First-principles data

Formula, System, Theory, Remark, Result
dissociation of adsorbed CF₂O into adsorbed CF₂ and O on Ir(100), -, optB88-vdW//rev-vdW-DF2, the same calculation in rev-vdW-DF2 missed its lab check, Ea from the adsorbed reactant 0.53 eV; ETS relative to the gas-phase reactant -0.17 eV
the reaction SiH3CH3* → CH3* + SiH3* on Si-terminated CoSi2(111) precovered with 3.4 acac per nm², "1.49 nm² cell, acac: acetylacetonate", rev-vdW-DF2, "this method missed its lab check on clean surfaces' barriers; the surface itself rearranges; the layer has a lower arrangement that the search missed; the layer rearranges into a higher form than its reference, and a lower one may exist; the barrier may be too low, as DFT didn't follow the whole path", Ea from the adsorbed reactant 1.69 eV
reaction cyclo[CCCH₂CHCHCHCHCH₂]* → cyclo[CCCH₂CHCHCHCHCH]* + H* on Al/Cu-terminated θ-CuAl₂(101), -, RPBE//rev-vdW-DF2, -, Ea from the adsorbed reactant 1.09 eV
reaction chd* → cyclo[CH2CHCHCHCHCH]* + H* on Mo(110) precovered with 2.3 acac per nm², "1.75 nm² cell, acac: acetylacetonate, chd: 1,3-cyclohexadiene", r²SCAN+rVV10//rev-vdW-DF2, the same calculation in rev-vdW-DF2 missed its lab check on clean surfaces' barriers; the layer has a lower arrangement that the search missed, Ea from the adsorbed reactant 0.34 eV
reaction CH3OH* → CH3* + OH* on Ru(0001) precovered with 1.3 dmpd per nm², "1.59 nm² cell, dmpd: 2,4-dimethylpentadienyl", optB88-vdW//rev-vdW-DF2, the same calculation in rev-vdW-DF2 missed its lab check on clean surfaces' barriers; a structure isn't fully relaxed, "Ea from the adsorbed reactant 1.44 eV; Ea,rev (from separately adsorbed products) 2.17 eV; ETS relative to the gas-phase reactant 0.79 eV"
RhO(hfac)* → Rh(hfac)* + O* on Rh(211), hfac: hexafluoroacetylacetonate, rev-vdW-DF2, this method missed its lab check, Ea from the adsorbed reactant 0.50 eV
reaction AlH(Me-amd)* → AlH* + Me-amd* on Al-terminated NiAl(100), "Me-amd: N,N'-dimethylacetamidinate", rev-vdW-DF2, this method missed its lab check, Ea from the adsorbed reactant 0.66 eV
reaction Ni(iPr-amd)2* → Ni(CH3CH(CH3)NC(CH2)NCH(CH3)CH3)(iPr-amd)* + H* on Ni/Si-terminated NiSi(111) precovered with 3.9 Cl per nm², "1.54 nm² cell, iPr-amd: N,N'-diisopropylacetamidinate", optB88-vdW//rev-vdW-DF2, "the same calculation in rev-vdW-DF2 missed its lab check on clean surfaces' barriers; the surface itself rearranges; the layer rearranges into a higher form than its reference, and a lower one may exist; an adsorbed state may be short-lived; the saddle has no imaginary mode on a rigid slab; the search may have missed a lower arrangement of the layer", Ea from the adsorbed reactant 1.50 eV